1. Ca2PbBr6 (C2/m): r2SCAN+rVV10 mean atomic volume 33.3 Å3/atom
2. Sr2AgRuO6 (R3, No. 146): r²SCAN mean atomic volume 13.2 Å3/atom
3. RhCu2Au (P4/mmm, No. 123): r²SCAN mean atomic volume 13.6 Å3/atom
4. Rh2Cu3Zn3 (Pmmm): r²SCAN mean atomic volume 12.7 Å3/atom